Formula  Symmetry  System  Method  Density of states within about 0.2 eV of the Fermi level [states/eV per atom]  Mean Fermi velocity [10⁵ m/s]
Ta2V  I4/mmm  on the lattice of Ta2Nb  PBEsol  1.685  3.698
NiB  Cmcm  +4.5% shear strain between [010] and [100]  SCAN  0.275  4.836